cadmium iodide (CdI2), neutral Cd monovacancy (V_Cd) in a sheet, supercell of 36 atoms | r2SCAN+D4 | conduction band minimum below the vacuum level: 6.68 eV